Computed values

crystal; case; theory; remark; share of the carriers on layer 1 from the bottom with 0.3×10¹³ electrons per cm²; share of the carriers on layer 2 from the bottom with 0.3×10¹³ electrons per cm²; share of the carriers on layer 1 from the bottom with 1×10¹³ electrons per cm²; share of the carriers on layer 2 from the bottom with 1×10¹³ electrons per cm²; share of the carriers on layer 1 from the bottom with 3×10¹³ electrons per cm²; share of the carriers on layer 2 from the bottom with 3×10¹³ electrons per cm²
AbA BcB-stacked Janus bilayer WSSe (S-W-Se/Se-W-S); sites lettered from the bottom, anions in capitals, doped by two symmetric gates, carriers at 300 K, atoms held fixed; rev-vdW-DF2 with spin-orbit coupling; not checked against measurements; 0.58; 0.42; 0.57; 0.43; 0.56; 0.44